Formula & Space group & Method & Formation enthalpy [eV/atom] \\
\hline
TlCuMgSe$_{2}$ & I$\bar{4}$m2, No. 119 & DFT-r2SCAN & -0.75 \\